DFT results

compound  space group  case  functional  remark  result
m-ZrO$_2$  -  O–H complex (O$_{i}$–H$_{i}$), charge +1, at a 3-fold site of O, C1 symmetry, local vibrational mode: the 2nd highest of 3, shared by the defect's O and H  RPBE at r²SCAN's lattice  its lab check passed, but had no case like this  harmonic wavenumber 867 cm-1
an isolated pair of neutral N and W atoms  -  lowest electronic state found, relative to the separate atoms  scalar-relativistic PBE0  not checked against measurements  interaction energy (0.5 Å apart) 771.0 eV; interaction energy (0.6 Å apart) 424.1 eV; interaction energy (0.7 Å apart) 238.3 eV
monoclinic HfO$_2$  P2$_1$/c  Ta at an interstitial site, charge -1, atom: O with 3 Hf at 2.10 to 2.18 Å and 1 Ta at 2.20 Å, 2.2 Å from the defect  r²SCAN ΔSCF  such values missed their lab check  core-level O 1s binding-energy shift (relative to the same site in the perfect crystal) 0.18 eV; core-level O 1s binding-energy shift (relative to the mean over O's sites in the perfect crystal) -0.06 eV; initial-state part of the O 1s shift (relative to the same site in the perfect crystal) 0.37 eV; final-state (screening) part of the O 1s shift (relative to the same site in the perfect crystal) -0.19 eV
reaction Ru(cymene)(chd)* → Ru(cyclo[CH2CHCHCHCHCH])(cymene)* + H* on Ru(0001)  -  chd: 1,3-cyclohexadiene, cymene: p-cymene  harmonic transition-state theory on RPBE//rev-vdW-DF2  the reactant is unbound in this method, so this means little  log10 of the forward rate constant in s⁻¹ (200 °C) 12.5; log10 of the forward rate constant in s⁻¹ (300 °C) 12.7; log10 of the forward rate constant in s⁻¹ (400 °C) 12.8
nucleophilic attack by F⁻(aq) on the SiON model cluster Si(OSiH$_3$)$_2$(OH)-NHSiH$_3$ with rupture of the Si–N bond  -  plus 3 explicit H2O, etchant conc. 1 M, proceeding associatively  ωB97M-V/C-PCM//B3LYP-D4  this method missed its lab check; in ωB97M-V/SMD it lies below a neighboring minimum, so is no barrier from that side  Gibbs energy of the fourth transition state relative to the separated reactants (Si-N breaks, 25 °C) 37.6 kJ/mol
the reaction dmap* + N2H4* → Hdmap* + NH2NH* on Cu(111)  -  Hdmap: 1-dimethylamino-2-propanol, dmap: 1-dimethylamino-2-propoxide  optB88-vdW//rev-vdW-DF2  the same calculation in rev-vdW-DF2 missed its lab check  activation barrier from the separately adsorbed reactants 0.69 eV
InMe3 adsorbed on bare wurtzite ZnO(10-10)  -  coverage 0.75 per nm², intact  rev-vdW-DF2//r²SCAN+rVV10  not checked against measurements; partly dissociated, with a bond stretched by over 18%; at best metastable, as a reacted form is lower in r2SCAN+rVV10  adsorption energy (negative if bound) -1.64 eV
an isolated pair of neutral Co and Kr atoms  -  lowest electronic state found, head-on collision, by centre-of-mass energy  scalar-relativistic r²SCAN  not checked against measurements; r2SCAN's free Co atom has a configuration that isn't the lowest in CCSD(T)  distance of closest approach (at 1 eV) 2.062 Å; distance of closest approach (at 3 eV) 1.812 Å; distance of closest approach (at 10 eV) 1.534 Å; distance of closest approach (at 30 eV) 1.287 Å; distance of closest approach (at 100 eV) 1.016 Å
free pair of neutral chromium and zirconium atoms  -  lowest electronic state found, unrestricted calculation  scalar-relativistic r²SCAN  -  net number of unpaired spins (1.4 Å apart) 0.00; net number of unpaired spins (1.5 Å apart) 2; net number of unpaired spins (1.6 Å apart) 2
P-doped Σ11 (113)[1-10] symmetric tilt grain boundary in fcc Rh  -  Rh-site substitution, d = 2.3 Å from the GB plane, GB area per solute 0.84 nm²  r2SCAN  this method missed its lab check  segregation energy from a substitutional site in bulk Rh (negative if bound) -0.06 eV
Ru adatom on a free-standing InSe monolayer containing a single top-layer Se vacancy  -  -  rev-vdW-DF2 on r²SCAN+rVV10 geometries  not checked against measurements; a trap on the path costs more to leave; from below, a trap on the path costs more to leave; assumes that the spin changes freely; leaving the opening costs more  barrier to pass through the sheet from where it lands (from above) 1.85 eV; barrier to pass through the sheet from where it lands (from below) 0.04 eV
monolayer MoS2, with one top S in 16 missing  -  etch step O3(g) → O (on 3 Mo) + O2 (near the surface, with no covalent bond to it) (O3 breaking its O-O bond), 1.40 nm² surface cell  ωB97M-V//r²SCAN+rVV10  not checked against measurements  reaction energy (from the separated reactants to the product) -6.53 eV
the aqueous oxidation of the Ge-H bond of Ge(SiH3)3-H (a cluster model of SiGe) by HO2⁻  -  3 further explicit waters, etchant at 1 mol/L, one-step oxidation  ωB97M-V/C-PCM//B3LYP-D4  this method missed its lab check; the change with temperature is unreliable; probably too high, as this functional overestimates saddles with a long O-O bond; ωB97M-V's barriers for Ge and SiGe are far above those from measured etch rates  log10 of the Eyring rate per bond in s⁻¹ (80 °C, 1 mol/L of etchant) -8.0
Y adatom on free-standing 1L 1H-MoS$_2$ with a MoS6 nanopore (one Mo and all six S bonded to it absent)  -  -  r²SCAN+rVV10  not checked against measurements; the empty opening is metastable; leaving the opening costs more  barrier to pass through the sheet from where it lands 0.92 eV
bare C54-phase TiSi$_2$(001)  -  C atom (bonded to 3 H and N; one of 2 alike) of intact adsorbed SiMe3(NMe2), adsorbed at an areal density of 0.64/nm²  r²SCAN on r²SCAN+rVV10 geometries  the thin slab distorts; the surface is metastable, as it has a lower form; a bond of the surface opens  Bader charge of C (ground state) 0.27 e; Bader charge of C (with the core hole, counting its charge) -0.83 e; adsorbate's gain of Bader electrons with the core hole (which overstates the charge transfer) 0.31; range of the initial-state C 1s shifts over the like atoms (highest less lowest) 0.06 eV
CuAl2  I4/mcm  randomly placed Al atoms on Cu sites, 6.2 per 100 lattice sites, or 19% of the Cu sites  PBEsol  -  typical distance from Cu to the nearest Cu 2.45 Å; typical distance from Cu to the nearest Al 2.50 Å; typical distance from Al to the nearest Al 2.69 Å
third intermediate in the aqueous cleavage of the Si-N bond of Si(NH2)3-NHSi(NH2)3 (a cluster model of silicon nitride) by HF with H3O⁺  -  3 further explicit waters, etchant at 1 mol/L, its parts already together, associative path; at this point: adduct  ωB97M-V/SMD//B3LYP-D4  -  Si-N Wiberg bond order (bond to the leaving group) 0.66; intrinsic atomic orbital charge on the central Si 1.76 e; intrinsic atomic orbital charge on the leaving N -1.20 e
zirconium silicide (ZrSi)  Cmcm  O substituting for Si in an off-center position  PBEsol + defect scattering theory  not checked against measurements  residual resistivity in the dilute limit (averaged over directions) 29.0 μΩ cm per at.%
AlCl₃ adsorbed on amorphous SiO₂ with 4.1 F per nm²  -  molecularly adsorbed at 0.69 per nm²  r²SCAN+rVV10  one small patch, and a learned potential made the glass; the surface is metastable, as it has a lower form  shortest bond from adsorbate Al to surface O 1.97 Å; largest change in Al-Cl bond length on adsorption 0.036 Å
polar orthorhombic HfO$_2$ (space group 29) with a cation-site Ce fraction of 6.25%  -  no applied stress, random alloy modelled by one Hf$_{30}$Ce$_2$O$_{64}$ SQS, single-domain, axis convention: 1 the longest axis, 3 parallel to P on the fluorite-referenced branch  r²SCAN+rVV10  not checked against measurements  elastic constant C44 96 GPa; elastic constant C55 94 GPa; elastic constant C66 134 GPa
gas-phase reaction WF6 + C6H5OH → W(OC6H5)F5 + HF  -  second reactant: a molecular model of a phenolic hydroxyl; surface modeled: an oxidised carbon mask, or a resist  r²SCAN-D4//ωB97X-D3(BJ)  not checked against measurements  activation enthalpy at 298 K (from separated reactants, singlet path) 59.6 kJ/mol
the gas-phase dissociative ionization e⁻ + SiH2(py) → SiH2 + pyridine⁺ + 2 e⁻  -  py: pyridine  ωB97M-V//ωB97X-D3(BJ)  not checked against measurements  thermochemical threshold energy at 0 K 10.36 eV
HfSiO4  I41/amd  Y on Hf's site next to interstitial H, charge 0, C1 symmetry, atom: the defect's H, with 1 O and 1 Y as neighbours  r2SCAN  -  on-site force constant (stiffest axis, with all other atoms held) 37.4 eV/Å²; on-site force constant (middle axis, with all other atoms held) 4.84 eV/Å²; on-site force constant (softest axis, with all other atoms held) 2.27 eV/Å²; harmonic zero-point energy with H less that with D 90 meV
GaH$_3$(CO) → GaH$_2$(CO) + H (gas phase)  -  -  B2GP-PLYP-D3(BJ)//ωB97X-D3(BJ)  not checked against measurements  bond dissociation energy at 0 K 3.15 eV
bare Mo(110) slab  -  reaction [C5H14NSi]* + Mo(MeCp)(CO)2(NO) → MeCp* + [C5H14NSi]Mo(CO)2(NO)* (Mo(MeCp)(CO)2(NO) = dicarbonyl(methylcyclopentadienyl)(nitrosyl)molybdenum) at a full inhibitor layer of (dimethylamino)trimethylsilane (bound by SiMe3(NMe2) → SiC5H14N* + ½ H2; 2.0 per nm²), 1.54 nm² supercell  r²SCAN+rVV10  not checked against measurements  reaction energy (from the separated reactants to the adsorbed products) 0.97 eV
zinc-blende SiGe  -  vanadium at an interstitial site, ordered-alloy cell, spin magnetization 2 μB with defect charge +1 and 1 μB with defect charge 0, defect charge +1 taken in a metastable atomic arrangement  HSE06  a lower electronic state was found; the spin is unsure  mass-weighted displacement ΔQ between the charge states (+1/0) 1.71 amu^½ Å; largest displacement of an atom between the charge states (+1/0) 0.09 Å
gaseous Zr(NMe2)2  -  -  PBE0-D3(BJ)  a ground state's spin is unsure  Zr-N distance (centre to ligand) 2.000 Å; intrinsic atomic orbital charge on the central Zr 0.53 e; Bader charge on the central Zr 1.20 e
the aqueous cleavage of the Si-H bond of SiH(SiH3)2-H (a cluster model of silicon) by water  -  3 further explicit waters, in pure water, associative path  DLPNO-CCSD(T)/CBS//B3LYP-D4 plus ωB97M-V/SMD solvation  this method missed its lab check  Gibbs energy barrier at 25 °C (largest rise from the reactants or any minimum reached first) 145.0 kJ/mol; log10 of the Eyring rate per bond in s⁻¹ (25 °C, in pure water) -12.6
(001)-oriented polar orthorhombic ZrO$_2$ (space group Pca2_1) between short-circuited (0001)-oriented zirconium electrodes  -  thickness 8 cation layers, hcp-Zr strained to the film's in-plane lattice, single domain, abrupt interfaces, cubic fluorite as the polarization reference  r²SCAN+rVV10  the same calculation in HSE06 missed its lab check; the electrode is strained by up to 6.2%; an electrode reconstructed  electron barrier (interface that the polarization points away from) 0.57 eV; electron barrier (interface that the polarization points toward) 0.75 eV; hole barrier (interface that the polarization points away from) 3.80 eV; hole barrier (interface that the polarization points toward) 3.62 eV
zinc blende ZnO with uncompensated vacancies on 4.17% of the O sites  -  Zn$_{48}$O$_{46}$ cell at its equilibrium lattice parameters  HSE06 on r²SCAN+rVV10 geometries  not checked against measurements  highest filled level relative to the wurtzite phase's (aligned at the anions) 0.24 eV; lowest empty level relative to the wurtzite phase's (aligned at the anions) -0.30 eV
gaseous HfC10H30N6Si in the saturated vapor over solid Hf2(C6H18N4Si)2(NMe2)4 (C6H18N4Si has SMILES CN(C)[Si]([N-2])(N(C)C)N(C)C)  -  crystalline molecular solid, P21/c symmetry, primitive-cell Z = 2  r²SCAN+rVV10//rev-vdW-DF2  the same calculation in rev-vdW-DF2 missed its lab check on differences between like compounds; melting and decomposition are ignored  mole fraction (at the temperature where the vapor pressure is 1 Torr) 4.4e-13
hafnium zirconium oxide (HfZrO$_4$)  Pc  Cu-for-Hf substitution, polar orthorhombic phase, Hf and Zr in alternate (001) planes, charge +1, spin 2, about C1 symmetry, nucleus: O with 2 Zr at 2.11 to 2.23 Å, 1 Hf at 2.21 Å and 1 Cu at 2.22 Å, 2.22 Å from the atom with the most spin  HSE06  this charge is never the stable one; a lower, rearranged state exists  principal ¹⁷O hyperfine value (smallest in size) -2.48 MHz; principal ¹⁷O hyperfine value (middle in size) -2.86 MHz; principal ¹⁷O hyperfine value (largest in size) -13.6 MHz; core-polarization part of the isotropic ¹⁷O hyperfine coupling 3.15 MHz